Computed values

ordered Hf<sub>0.5</sub>Zr<sub>0.5</sub>O<sub>2</sub> (Pc), nearest-neighbor Ta<sub>Hf</sub>–Mg<sub>Hf</sub> pair, polar orthorhombic phase, Hf and Zr in alternate (001) planes, charge -2, spin 1/2, about C1 symmetry, nucleus: Ta with 7 O at 2.01 to 2.31 Å, part of the defect and with the most spin / PBEsol on HSE06 geometries (remark: transition-metal guests' couplings missed their lab check; the orbital term is left out, and may be large; the isotropic part lacks core polarization) / tantalum-181 axial hyperfine constant (A∥ − a)/2: -61.9 MHz
rutile titania, point defect Ta<sub>Ti</sub>, charge 0, spin 1/2, about C2v symmetry, nucleus: Ta with 6 O at 1.96 to 1.99 Å, part of the defect, 8.86 Å from the atom with the most spin / HSE (remark: transition-metal guests' couplings missed their lab check; the defect's images may have set the spin's place; the isotropic part lacks core polarization; in a test radical the isotropic part was over 25% off the all-electron value) / tantalum-181 axial hyperfine constant (A∥ − a)/2: 0.02 MHz